freestanding (110)-oriented rutile GeO₂ (P42/mnm) film 4 cation layers thick, 1:1 replacement of oxygen by NH, 2 per side in a 36 Å² (2×1) cell
functional: r2SCAN+rVV10
remark: not checked against measurements
diagonal component of the surface stress tensor along the 5.75 Å cell edge (tension positive): 1.95 N/m
surface stress perpendicular to the 5.75 Å cell edge (tensile positive): -0.83 N/m
abs. shear surface stress (along the 5.75 Å cell axis): 0.07 N/m